Computed values

the reaction CH3O* → CH3* + O* on Si-terminated ZrSi2(021) (axes c < a < b); harmonic transition-state theory on RPBE//rev-vdW-DF2; 200 °C forward rate constant, log10(k/s⁻¹): -2.9; 300 °C forward rate constant, log10(k/s⁻¹): -0.1; 400 °C forward rate constant, log10(k/s⁻¹): 1.9; 300 °C reverse rate constant per site at unit coverages, log10(k/s⁻¹): -10.9
OSG (SiCOH) with two methyl groups per three Si atoms (modeled as Si₂₇C₁₈O₄₅H₅₄), reaction Si-CH3 + H2 → Si-H + CH4 of one molecule with one Si-CH3 bond, single typical site: bond length 1.83 Å, Si under attack with 3 O and 1 C neighbors, departing C with 3 H and 1 Si neighbors and angles to the bond of 109°, 111° and 112°; PBE0-D3(BJ) on r2SCAN+rVV10 geometries (remark: not checked against measurements; the glass is a bond-switching model); energy of the unreacted molecule adjacent to the bond vs. the isolated molecule and guest-free glass: -0.07 eV
adsorbed Al cluster of size n = 5 on Si(111) whose top Si atoms each carry one H, lowest-energy structure found, unreacted with the surface; rev-vdW-DF2 (remark: the same calculation in r2SCAN+rVV10 missed its lab check; a larger cell may hold a lower, longer shape; rests on an intact structure that is metastable against reacting with the surface; the heaped form may be barely stable, or a saddle); binding energy per atom relative to isolated adatoms (positive = bound): 0.98 eV; excess energy per atom relative to the bulk metal: 1.49 eV; binding energy per atom relative to free atoms (positive = bound): 1.85 eV; reaction energy for dissociation into adsorbed fragments of 3 and 2 atoms: 2.26 eV
monoclinic (P21/c) ZrO2 with Lu on 12.5% of the cation sites and Nb on 12.5% of the cation sites, stress-free, one quasi-random Zr24Lu4Nb4O64 cell; r2SCAN+rVV10; mean strain-clamped static permittivity, electronic plus ionic: 21.0; smallest principal value of εr^S (static): 16.7; intermediate principal static κ at fixed strain: 22.3; highest principal static k value at fixed strain: 24.1
CH₃CH₂CH₂CH₃ on Al-terminated γ-TiAl(110); r2SCAN+rVV10//rev-vdW-DF2 (remark: the same calculation in rev-vdW-DF2 missed its lab check; the slab's lower magnetic state isn't used); surface binding energy of the adsorbate, Eb (negative if bound): -0.33 eV; ΔE_form (ref. CH₄(g) and H₂(g)): 1.89 eV
isolated neutral Ti–Sn atom pair, most stable electronic state found, E = 0 for the dissociated atoms; scalar-relativistic r2SCAN (remark: not checked against measurements); pair interaction energy at an interatomic distance of 0.25 Å: 11222.1 eV; pair interaction energy at an interatomic distance of 0.3 Å: 7270.9 eV; pair interaction energy at an interatomic distance of 0.35 Å: 4898.3 eV; pair interaction energy at an interatomic distance of 0.4 Å: 3432.2 eV; pair interaction energy at an interatomic distance of 0.45 Å: 2485.4 eV; pair interaction energy at an interatomic distance of 0.5 Å: 1851.6 eV
gaseous (CF3)2CCN; ωB97M-V//ωB97X-D3(BJ) (remark: not checked against measurements); AEA: 3.64 eV
gold dialuminide (AuAl₂) in Fm3̄m, #225, N bound to the Al vacancy, N adjacent to 4 Al, after one Au hops from its regular site into the Al vacancy; r2SCAN+rVV10 on rescaled r2SCAN geometries (remark: not checked against measurements); interstitial N–vacancy binding energy without zero-point correction (positive = attractive): 1.42 eV; energy released when the vacancy captures an interstitial N atom (positive if exothermic, with r²SCAN zero-point correction): 1.42 eV
Ba₂Mg₁₇ in R3̄m, #166, structure optimized with r2SCAN; HSE06 + Boltzmann transport with a constant mean free path (remark: not checked against measurements); transverse orbital magnetoresistance ratio averaged over three axes for field times mean free path of 100 T nm: 11 %; transverse orbital magnetoresistance ratio averaged over three axes for field times mean free path of 1000 T nm: 220 %; longitudinal orbital magnetoresistance Δρ/ρ at Bℓ = 100 T nm, averaged over three axes: 6.1 %; longitudinal orbital magnetoresistance Δρ/ρ at Bℓ = 1000 T nm, averaged over three axes: 65 %
H adatom defect in free-standing monolayer phosphorene; r2SCAN+rVV10 + spin-orbit coupling (remark: such values missed their lab check); E(+/0) - E_VBM: 0.37 eV; E_CBM - E(+/0): 0.67 eV; ε(+1/0) vs. vacuum: -4.83 eV; E(0/-) - E_VBM: 1.06 eV; E_CBM - E(0/-): -0.03 eV; ε(0/-1) vs. vacuum: -4.14 eV
hydroxylated monoclinic ZrO2(-111), with 4.5 bridging OH per nm², reaction O-Zr(C5H5)(NMe2)2* + H2O → O-Zr(C5H5)(NMe2)(OH)* + HNMe2 (co-reactant's ligand exchange; following O-H* + ZrCp(NMe2)3 → O-Zr(C5H5)(NMe2)2* + HNMe2; the grafted Zr is bonded to two O of the surface), 1.33 nm² cell; rev-vdW-DF2//r2SCAN+rVV10 (remark: not checked against measurements; includes a rearrangement after desorption); desorption energy of the volatile product: -0.82 eV
H-terminated Ge(100)-(2×1), one H per surface dimer atom, SnCl4 adsorbed, 1.28 nm² of surface per supercell; r2SCAN+rVV10; shortest distance from the molecule's Sn to the surface's H: 2.94 Å
amorphous SiBCN with 8 at.% H (Si₂₈B₂₄N₅₄C₈H₁₀ model), reaction Si-N + H2O → Si-OH + H-N of one molecule with one Si-N bond, bond with min. ETS among those tested; r2SCAN+rVV10 (remark: barely checked against measurements; the glass is a bond-switching model; this glass's gap and easiest reactions may be those of defects; probably about 0.2 eV too low, to judge by coupled cluster on molecules; the molecule may have easier ways to react); Ea (from the molecule's lowest state next to the bond): 0.23 eV
amorphous InGaZn₄O₇ capped with amorphous HfO₂, O atom (bonded to 3 Zn at 1.95 to 2.13 Å and 1 In at 2.18 Å; 5.5 Å into the amorphous InGaZn4O7 from the interface) in a stack; HSE06 ΔSCF (remark: atoms' shifts narrowly missed their lab check; one small model of the interface); O 1s chemical shift from the average binding energy in the bulk-like region of the amorphous InGaZn₄O₇: 0.04 eV
Cu/W(2 ML)/Ta(110) (single adatom, pseudomorphic film); r2SCAN+rVV10 (remark: the added element's arrangement is assumed); shortest adatom–W bond length at the global-minimum site: 2.49 Å; perpendicular height over the clean surface's highest atom, in the most favorable site: 1.76 Å; Bader charge q in the most favorable site: -0.29 e; absolute Hirshfeld spin moment of the adatom at its most stable site: 0.00 μB
2H-tungsten(IV) selenide, point defect Cl_Se, 2H polytype, at the measured lattice, charge +1, atom: Se with 3 W at 2.53 Å and 1 Cl at 3.24 Å, 3.2 Å from the defect; PBEsol ΔSCF on r2SCAN geometries (remark: such values missed their lab check, which had only other elements); EB(Se 3d) − EB(Se 3d, perfect crystal): 0.44 eV
[Y(C₆H₄O₂)(H₂O)₇]⁺ dissolved in water, capped square antiprismatic, singlet, ligand bound by 2 phenolic O; ligand, in any protonation state: catecholate; ωB97M-V/SMD//B3LYP-D4 with no outer waters; Wiberg bond order from Y to the ligand's phenolic O: 0.44; lowest Y–H2O bond order (Wiberg): 0.21; max. WBI(Y–OH2): 0.28
diamond (carbon), point defect Br_C; DD-RSH-CAM; nearest-neighbor Br-C distance (charge state +3): 1.83 Å; off-center displacement of Br (charge state +3): 0.01 Å; nearest-neighbor Br-C distance (charge state +2): 1.82 Å; off-center displacement of Br (charge state +2): 0.12 Å; nearest-neighbor Br-C distance (charge state +1): 1.83 Å; off-center displacement of Br (charge state +1): 0.28 Å
the aqueous cleavage of the Zr-N bond of Zr(OH)3-NHZr(OH)3 (a cluster model of the oxidised surface of a nitride of Zr) by HF2⁻, 3 further explicit waters, etchant at 1 mol/L, a path on which the metal first binds the new group; ωB97M-V/SMD//B3LYP-D4 (remark: this method missed its lab check; no saddle was found, so a constrained structure stands in for it; includes the metal's uptake of water; the metal may hold too few waters; forms with a further bridge, which can be much lower, were left out); electronic energy ΔE of the third TS (rupture of the Zr–N bond) measured from the isolated reactants: -217.2 kJ/mol
α-cristobalite SiO₂(101) surface with a single-silanol density of 4.9 nm⁻², reaction O-MoCl4* + MeOH → O-MoCl3(OMe)* + HCl (co-reactant's ligand exchange; following O-H* + MoCl5 → O-MoCl4* + HCl; the grafted Mo is bonded to one O of the surface), slab model with a 1.63 nm² lateral cell; RPBE//r2SCAN+rVV10 (remark: not checked against measurements); pre-reaction adsorption energy, negative when bound: -0.19 eV; overall reaction energy, from separated reactants to separated products: 0.28 eV; overall reaction energy at the best site found, separated reactants to separated products: 0.09 eV; E(adsorbed products) − E(separated reactants), before desorption: 0.31 eV; desorption energy of the volatile product: -0.03 eV
amorphous form of Ga₂O₃, O atom (bonded to 3 Ga; 3.35 Å from the defect) at an O vacancy (charge 0; the missing O was bonded to 3 Ga; nearest metals Ga at 1.7 Å, Ga at 1.9 Å, Ga at 3.1 Å, Ga at 3.2 Å and Ga at 3.7 Å); r2SCAN (remark: such values missed their lab check; a learned potential made the glass; includes a lasting rearrangement of the glass); oxygen-17 quadrupolar coupling C_Q: 6.57 MHz; electric field gradient asymmetry parameter: 0.11
indium gallium zinc oxide (InGaZnO₄) in P2/m, #10, point defect Hg_Ga, ordered-cation model, N↑ − N↓ equivalent to 1 μB at q = 0 and 0 μB at q = -1; DD-r2SCAN + one-dimensional multiphonon theory with HSE06 coupling (remark: from an extrapolated curve; other routes probably dominate; such values missed their lab check badly, and real capture can be far faster); direct multiphonon-emission cross section for valence-band hole capture at room temperature, q = -1: 2.3e-19 cm²
Ru interstitial in a-Si₃N₄, charge state +1, EF at midgap, averaged over the lowest-energy site of each cell; HSE06 on r2SCAN geometries (remark: not checked against measurements; a learned potential made the glass; the guest binds to a flaw of the glass in some cells); solution energy relative to an isolated Ru atom: -3.14 eV
Si0.5Ge0.5(100)-(2×1), with one H on each dimer atom, then modified (H replaced by Cl: 6.5 per nm²), recoil ejection of Cl from the surface, topmost Cl, bonded to 1 surface Ge atom, initial velocity along the outward normal, 1.22 nm² supercell, T = 0 K; r2SCAN (remark: Bader's method divides the host's own bonds unreliably); mean partial charge from Bader analysis on the germanium attached to it before momentum transfer: 0.40 e